Relaxed structures from a DFT study of Si on C's site at the C core of the 90° Shockley partial in SiC (F-43m)

They can include metastable forms and reference structures, such as a clean host or a free molecule. Learned potentials proposed many of the starting structures, and made any amorphous part.

The defect in the dipole's cell (C287Si289, charge +2), relaxed in r2SCAN:
576
Lattice="15.0888 -15.1411 0.0158 16.9147 15.1411 -0.0209 0 0 12.3218" pbc="T T T"
C 15.717 -12.927 0.014
Si 17.467 -12.285 0.014
C 12.06 -10.413 0.016
C 17.397 -10.399 0.009
Si 13.845 -9.774 0.013
C 8.443 -7.89 0.022
C 13.822 -7.883 0.008
Si 15.605 -7.254 0.006
Si 10.24 -7.242 0.007
C 15.637 -5.364 0.004
Si 6.603 -4.697 0.014
C 6.527 -2.806 0.008
Si 2.887 -2.196 0.014
Si 14.021 -2.196 0
C 2.629 -0.309 0.036
C 14.283 -0.312 0.001
Si 0.832 0.322 0.008
Si 6.057 0.361 0.018
C 16.273 2.212 -0.003
C 27.286 2.159 0.014
Si 18.072 2.843 -0.005
Si 29.071 2.841 0.002
Si 12.82 2.903 -0.003
C 18.151 4.732 0.001
C 23.551 4.667 0.032
C 12.865 4.773 0
Si 25.353 5.326 0.013
Si 14.629 5.379 -0.001
Si 19.946 5.353 0.008
C 19.967 7.249 0.004
C 14.637 7.259 -0.001
Si 11.104 7.852 0.008
Si 16.404 7.888 -0.003
Si 21.756 7.886 0.009
C 11.082 9.741 0.02
C 16.368 9.776 -0.007
C 21.733 9.786 -0.001
Si 12.848 10.351 -0.01
Si 18.136 10.408 -0.007
C 18.04 12.297 -0.013
Si 10.909 0.505 0.137
Si 23.53 2.746 0.072
Si 25.234 -0.617 1.015
Si 8.812 0.509 1.167
C 9.408 -2.733 1.45
C 20.035 -10.362 1.529
Si 16.511 -9.771 1.549
C 16.489 -7.885 1.545
C 21.78 -7.868 1.531
Si 18.256 -7.254 1.542
Si 23.548 -7.285 1.542
C 12.961 -5.352 1.548
C 18.281 -5.371 1.541
C 23.542 -5.405 1.542
C 7.55 -5.301 1.55
Si 20.047 -4.76 1.543
Si 9.366 -4.661 1.51
Si 14.763 -4.729 1.545
C 20.128 -2.875 1.538
C 14.867 -2.836 1.546
Si 11.331 -2.151 1.526
Si 16.677 -2.206 1.536
C 26.962 -0.461 1.453
C 22.105 -0.393 1.536
C 16.918 -0.319 1.523
Si 18.733 0.309 1.496
Si 30.218 0.317 1.529
C 3.267 2.23 1.536
C 13.643 2.224 1.538
C 18.956 2.194 1.53
C 8.449 2.325 1.465
Si 20.787 2.8 1.537
Si 4.989 2.906 1.517
Si 15.419 2.852 1.538
Si 10.199 2.951 1.522
C 15.494 4.739 1.538
C 20.847 4.701 1.547
C 26.25 4.657 1.549
C 10.22 4.805 1.533
Si 6.7 5.406 1.505
Si 11.988 5.387 1.538
Si 17.273 5.368 1.54
C 11.988 7.261 1.544
C 17.291 7.259 1.539
Si 13.754 7.874 1.539
Si 19.073 7.89 1.541
C 13.719 9.756 1.539
C 19.044 9.786 1.537
Si 15.476 10.397 1.534
Si 20.826 10.43 1.537
C 15.383 12.286 1.526
Si 17.13 12.931 1.527
C 16.914 14.822 1.526
C 13.066 -12.934 1.557
Si 14.831 -12.292 1.557
C 14.743 -10.405 1.553
Si 11.141 -9.8 1.559
C 11.13 -7.888 1.551
Si 12.93 -7.252 1.55
Si 7.545 -7.232 1.562
Si 25.286 -4.815 1.573
C 3.831 -2.815 1.558
C 25.254 -2.761 1.64
Si 21.886 -2.278 1.565
Si 27.101 -2.318 1.561
Si 5.617 -2.145 1.57
C 5.345 -0.257 1.616
C 11.75 -0.298 1.587
Si 3.494 0.344 1.568
Si 13.49 0.331 1.556
Si 26.302 2.728 1.573
Si 22.651 5.328 1.569
C 22.668 7.246 1.551
C 24.382 2.109 1.665
Si 23.705 0.326 2.185
C 9.09 -0.275 2.892
Si 8.6 -2.104 3.022
Si 7.58 2.951 3.014
C 7.582 4.81 3.039
C 15.724 -12.926 3.097
Si 17.475 -12.285 3.096
C 12.061 -10.415 3.097
C 17.4 -10.4 3.088
Si 13.844 -9.776 3.092
Si 19.153 -9.759 3.081
C 8.443 -7.886 3.1
C 13.824 -7.885 3.088
C 19.133 -7.885 3.08
Si 15.606 -7.255 3.086
Si 20.893 -7.272 3.077
Si 10.238 -7.228 3.088
C 15.637 -5.367 3.083
C 20.901 -5.41 3.079
C 10.254 -5.304 3.073
Si 22.659 -4.832 3.092
Si 12.076 -4.703 3.087
Si 17.417 -4.739 3.082
Si 6.654 -4.639 3.096
C 22.663 -2.999 3.088
C 17.513 -2.852 3.079
C 27.875 -2.905 3.115
C 12.157 -2.804 3.095
C 6.649 -2.671 3.094
Si 2.879 -2.198 3.093
Si 14.011 -2.19 3.088
Si 19.29 -2.234 3.079
C 2.638 -0.307 3.092
C 14.284 -0.306 3.109
C 19.485 -0.346 3.067
C 29.373 -0.327 3.069
Si 0.846 0.325 3.082
Si 10.86 0.349 3.089
Si 16.086 0.324 3.084
Si 21.242 0.255 3.065
Si 27.563 0.293 3.06
C 21.657 2.141 3.106
C 11.013 2.243 3.056
C 16.28 2.212 3.076
C 27.276 2.17 3.09
C 5.826 2.355 3.069
Si 18.078 2.841 3.074
Si 29.063 2.837 3.076
Si 12.786 2.859 3.072
C 12.845 4.744 3.076
C 18.157 4.734 3.077
C 23.547 4.69 3.135
Si 25.359 5.334 3.095
Si 9.343 5.407 3.067
Si 14.618 5.365 3.077
Si 19.953 5.357 3.084
C 14.63 7.249 3.078
C 9.338 7.272 3.071
C 19.978 7.261 3.08
Si 11.1 7.871 3.077
Si 16.4 7.882 3.078
Si 21.772 7.904 3.087
C 11.081 9.766 3.089
C 16.365 9.772 3.075
C 21.765 9.826 3.077
Si 12.849 10.362 3.088
Si 18.133 10.406 3.075
C 18.036 12.295 3.069
Si 14.509 12.923 3.076
Si 6.02 0.503 3.217
Si 23.534 2.789 3.211
Si 24.298 -2.26 3.302
C 23.702 -0.474 3.922
Si 8.11 0.513 4.251
C 22.195 -0.5 4.481
C 8.44 2.326 4.548
C 13.057 -12.933 4.64
Si 14.826 -12.293 4.638
C 14.741 -10.406 4.633
C 20.033 -10.361 4.63
Si 11.158 -9.773 4.637
Si 16.509 -9.772 4.629
C 11.141 -7.871 4.627
C 16.487 -7.887 4.626
C 21.778 -7.874 4.615
Si 18.255 -7.257 4.621
Si 23.544 -7.278 4.63
Si 7.544 -7.231 4.641
Si 12.935 -7.245 4.627
C 12.966 -5.351 4.623
C 18.277 -5.379 4.621
C 23.542 -5.417 4.631
C 7.55 -5.304 4.635
Si 20.044 -4.774 4.621
Si 9.363 -4.663 4.625
Si 14.765 -4.729 4.623
C 20.106 -2.902 4.621
C 3.814 -2.834 4.627
C 14.871 -2.841 4.623
C 9.401 -2.735 4.619
Si 21.858 -2.334 4.627
Si 26.967 -2.26 4.633
Si 16.675 -2.206 4.621
Si 5.582 -2.146 4.631
C 26.734 -0.372 4.557
C 16.91 -0.32 4.624
Si 13.425 0.342 4.645
Si 18.696 0.315 4.616
Si 30.216 0.319 4.608
C 3.26 2.229 4.626
C 13.632 2.226 4.616
C 18.94 2.202 4.619
Si 15.417 2.848 4.615
Si 20.764 2.821 4.632
Si 4.984 2.91 4.621
Si 10.194 2.906 4.594
C 15.491 4.737 4.617
C 20.837 4.718 4.629
C 26.286 4.717 4.63
C 10.215 4.777 4.601
Si 6.7 5.402 4.591
Si 11.98 5.381 4.612
Si 17.272 5.365 4.617
C 11.982 7.261 4.615
C 17.29 7.255 4.617
C 22.664 7.258 4.633
Si 13.752 7.87 4.618
Si 19.072 7.885 4.62
C 13.721 9.745 4.619
C 19.041 9.778 4.615
Si 15.475 10.394 4.615
Si 20.82 10.42 4.616
C 15.388 12.283 4.613
Si 17.133 12.931 4.612
C 16.927 14.824 4.606
Si 25.289 -4.802 4.664
C 25.274 -2.945 4.707
Si 11.288 -2.152 4.65
C 5.171 -0.283 4.684
C 11.568 -0.266 4.693
Si 3.431 0.335 4.652
Si 26.357 2.824 4.654
Si 22.641 5.348 4.657
C 24.571 2.164 4.756
Si 24.99 0.292 5.009
C 7.83 -0.283 5.959
Si 8.321 -2.138 6.094
C 19.586 -0.338 6.116
C 29.372 -0.338 6.138
Si 21.437 0.266 6.077
Si 27.579 0.266 6.102
C 21.675 2.159 6.148
C 5.878 2.257 6.145
C 11.069 2.352 6.149
Si 7.59 2.935 6.101
C 7.58 4.793 6.124
Si 9.344 5.388 6.141
C 9.339 7.247 6.146
Si 14.484 12.909 6.147
C 15.72 -12.926 6.18
Si 17.468 -12.284 6.177
C 12.057 -10.414 6.178
C 17.398 -10.396 6.17
Si 13.842 -9.776 6.175
Si 19.15 -9.743 6.162
C 8.442 -7.883 6.182
C 13.822 -7.883 6.169
C 19.136 -7.869 6.161
Si 15.605 -7.254 6.167
Si 20.902 -7.257 6.157
Si 10.241 -7.238 6.168
C 15.636 -5.364 6.165
C 20.922 -5.38 6.16
C 10.269 -5.329 6.153
Si 22.691 -4.788 6.173
Si 6.603 -4.696 6.175
Si 12.084 -4.714 6.163
Si 17.418 -4.737 6.161
C 22.747 -2.899 6.174
C 27.85 -2.912 6.161
C 6.529 -2.805 6.169
C 12.186 -2.823 6.161
C 17.517 -2.847 6.161
Si 2.888 -2.197 6.178
Si 14.019 -2.196 6.163
Si 19.303 -2.223 6.154
C 2.633 -0.31 6.203
C 14.279 -0.312 6.164
Si 0.838 0.323 6.18
Si 16.07 0.325 6.155
Si 6.058 0.361 6.179
C 16.271 2.213 6.158
C 27.275 2.157 6.181
Si 18.069 2.845 6.158
Si 23.532 2.768 6.234
Si 29.057 2.835 6.166
Si 12.82 2.904 6.154
C 18.15 4.734 6.161
C 23.545 4.685 6.195
C 12.864 4.775 6.154
Si 25.352 5.335 6.172
Si 14.628 5.379 6.157
Si 19.945 5.356 6.168
C 14.636 7.258 6.158
C 19.967 7.251 6.164
Si 11.101 7.857 6.162
Si 16.404 7.886 6.158
Si 21.756 7.888 6.171
C 11.08 9.726 6.178
C 16.368 9.773 6.155
C 21.733 9.787 6.16
Si 12.832 10.357 6.154
Si 18.136 10.407 6.156
C 18.042 12.295 6.153
Si 24.517 -2.311 6.31
Si 10.91 0.505 6.297
C 25.071 -0.494 6.783
Si 8.813 0.507 7.327
C 26.594 -0.495 7.499
C 9.408 -2.733 7.611
C 22.142 -0.383 7.646
C 8.449 2.322 7.626
C 13.06 -12.936 7.718
Si 14.826 -12.293 7.718
C 14.741 -10.406 7.713
C 20.033 -10.367 7.69
Si 11.134 -9.802 7.718
Si 16.509 -9.771 7.71
C 11.128 -7.888 7.711
C 16.488 -7.885 7.706
C 21.774 -7.882 7.693
Si 12.928 -7.253 7.71
Si 18.256 -7.253 7.702
Si 23.542 -7.3 7.699
Si 7.545 -7.231 7.724
C 12.96 -5.353 7.709
C 18.283 -5.37 7.7
C 23.54 -5.449 7.704
C 7.55 -5.3 7.712
Si 20.052 -4.758 7.698
Si 9.366 -4.661 7.671
Si 14.762 -4.729 7.706
C 20.131 -2.871 7.693
C 3.833 -2.816 7.72
C 14.864 -2.836 7.708
Si 21.898 -2.275 7.696
Si 26.971 -2.332 7.707
Si 11.331 -2.15 7.688
Si 16.673 -2.204 7.699
Si 5.618 -2.146 7.732
C 11.749 -0.298 7.749
C 16.913 -0.317 7.692
Si 3.498 0.343 7.73
Si 13.489 0.332 7.719
Si 18.727 0.313 7.668
Si 30.188 0.314 7.682
C 3.268 2.228 7.698
C 13.642 2.226 7.698
C 18.949 2.2 7.693
Si 26.272 2.731 7.721
Si 20.778 2.811 7.699
Si 4.988 2.903 7.678
Si 10.199 2.948 7.682
Si 15.418 2.852 7.7
C 15.492 4.739 7.699
C 20.842 4.71 7.708
C 26.243 4.662 7.707
C 10.219 4.799 7.692
Si 22.647 5.332 7.732
Si 6.697 5.399 7.665
Si 11.988 5.382 7.695
Si 17.272 5.368 7.701
C 11.989 7.247 7.698
C 17.291 7.258 7.7
C 22.667 7.25 7.715
Si 13.75 7.872 7.697
Si 19.073 7.889 7.703
C 13.717 9.752 7.697
C 19.045 9.784 7.698
Si 15.471 10.393 7.693
Si 20.827 10.429 7.699
C 15.378 12.28 7.686
Si 17.122 12.929 7.688
C 16.898 14.82 7.688
Si 25.288 -4.848 7.755
C 25.266 -3.003 7.838
C 5.349 -0.258 7.777
C 24.373 2.105 7.82
Si 23.888 0.24 7.99
C 9.089 -0.276 9.053
Si 27.425 0.266 9.13
C 17.397 -10.403 9.249
Si 19.15 -9.763 9.24
C 13.821 -7.888 9.249
C 19.127 -7.89 9.241
Si 15.604 -7.257 9.245
Si 20.887 -7.281 9.233
Si 10.235 -7.232 9.248
C 15.637 -5.367 9.243
C 20.892 -5.421 9.237
C 10.254 -5.305 9.234
Si 22.653 -4.861 9.229
Si 12.075 -4.704 9.248
Si 17.417 -4.737 9.239
C 22.658 -3.033 9.226
C 17.517 -2.849 9.237
Si 19.297 -2.224 9.228
Si 8.6 -2.105 9.184
C 2.638 -0.309 9.25
C 19.53 -0.337 9.218
C 29.29 -0.339 9.186
Si 0.845 0.324 9.233
Si 16.087 0.325 9.249
Si 21.317 0.269 9.179
C 11.012 2.242 9.218
C 16.278 2.214 9.239
C 27.248 2.156 9.237
C 5.825 2.352 9.23
Si 18.076 2.843 9.237
Si 29.046 2.823 9.229
Si 7.58 2.946 9.174
Si 12.785 2.858 9.234
C 12.843 4.742 9.238
C 18.156 4.735 9.24
C 7.58 4.802 9.2
Si 9.341 5.395 9.227
Si 14.617 5.364 9.238
Si 19.952 5.359 9.247
C 14.629 7.247 9.238
C 9.338 7.252 9.232
C 19.977 7.262 9.244
Si 11.109 7.834 9.243
Si 16.399 7.881 9.238
C 16.364 9.769 9.234
C 21.765 9.825 9.24
Si 12.836 10.351 9.24
Si 18.132 10.404 9.234
C 18.036 12.293 9.226
Si 14.48 12.914 9.216
C 15.724 -12.927 9.255
Si 17.474 -12.286 9.256
C 12.052 -10.424 9.255
Si 13.838 -9.781 9.252
C 8.441 -7.89 9.262
Si 6.654 -4.64 9.258
C 27.854 -2.905 9.255
C 12.157 -2.805 9.257
C 6.649 -2.672 9.256
Si 24.336 -2.369 9.347
Si 2.879 -2.2 9.251
Si 14.011 -2.189 9.251
C 14.284 -0.305 9.273
Si 10.859 0.348 9.251
C 21.647 2.153 9.261
Si 23.508 2.762 9.335
C 23.543 4.676 9.296
Si 25.351 5.326 9.253
Si 21.771 7.904 9.25
C 11.097 9.689 9.255
Si 6.021 0.501 9.379
C 23.824 -0.548 9.809
Si 8.109 0.512 10.413
C 22.298 -0.517 10.554
Si 21.862 -2.337 10.727
C 26.748 -0.388 10.747
Si 30.2 0.316 10.728
C 8.44 2.324 10.71
Si 6.697 5.395 10.75
C 16.917 14.823 10.744
C 13.051 -12.937 10.789
Si 14.824 -12.297 10.793
C 14.738 -10.409 10.793
C 20.03 -10.364 10.79
Si 11.154 -9.782 10.795
Si 16.507 -9.774 10.789
C 11.137 -7.878 10.788
C 16.485 -7.888 10.786
C 21.773 -7.883 10.775
Si 18.252 -7.259 10.78
Si 23.54 -7.298 10.783
Si 7.544 -7.236 10.802
Si 12.933 -7.249 10.788
C 12.966 -5.354 10.783
C 18.274 -5.378 10.78
C 23.535 -5.435 10.787
C 7.549 -5.306 10.797
Si 25.301 -4.875 10.792
Si 20.039 -4.775 10.77
Si 9.363 -4.665 10.786
Si 14.766 -4.73 10.784
C 25.286 -3.008 10.811
C 20.109 -2.897 10.769
C 3.813 -2.834 10.787
C 14.875 -2.84 10.783
C 9.4 -2.736 10.781
Si 26.981 -2.285 10.781
Si 11.288 -2.153 10.812
Si 16.682 -2.205 10.779
Si 5.581 -2.147 10.792
C 5.171 -0.284 10.845
C 16.929 -0.319 10.782
Si 3.43 0.334 10.81
Si 13.424 0.343 10.808
Si 18.727 0.314 10.765
C 3.259 2.228 10.786
C 13.631 2.227 10.779
C 18.943 2.202 10.78
Si 15.416 2.849 10.777
Si 20.764 2.819 10.786
Si 26.358 2.805 10.808
Si 4.982 2.908 10.782
Si 10.193 2.904 10.757
C 15.49 4.738 10.779
C 20.837 4.715 10.793
C 26.277 4.7 10.79
C 10.215 4.774 10.765
Si 22.643 5.338 10.815
Si 11.982 5.372 10.781
Si 17.271 5.365 10.78
C 11.986 7.245 10.789
C 17.289 7.256 10.779
C 22.664 7.252 10.795
Si 13.752 7.865 10.779
Si 19.071 7.885 10.782
C 13.721 9.743 10.777
C 19.04 9.778 10.776
Si 15.475 10.393 10.771
Si 20.82 10.42 10.777
C 15.385 12.284 10.758
Si 17.131 12.931 10.762
C 11.567 -0.266 10.855
Si 24.978 0.252 10.93
C 24.556 2.118 10.906
C 7.829 -0.284 12.122
Si 21.5 0.257 12.225
Si 27.667 0.296 12.243
Si 19.148 -9.747 12.322
C 19.13 -7.874 12.322
Si 20.894 -7.269 12.315
C 20.9 -5.395 12.318
C 10.269 -5.331 12.314
Si 22.656 -4.835 12.319
Si 12.085 -4.715 12.324
Si 17.42 -4.736 12.322
C 22.669 -2.94 12.32
C 27.867 -2.917 12.313
C 12.187 -2.823 12.321
C 17.525 -2.846 12.32
Si 24.405 -2.554 12.3
Si 19.315 -2.224 12.309
Si 8.32 -2.138 12.255
C 19.627 -0.344 12.265
C 29.425 -0.334 12.278
Si 16.077 0.324 12.31
C 21.688 2.147 12.303
C 5.877 2.258 12.306
C 11.069 2.352 12.312
Si 7.59 2.936 12.262
C 7.58 4.796 12.286
Si 9.344 5.389 12.304
C 9.339 7.254 12.31
Si 14.51 12.913 12.295
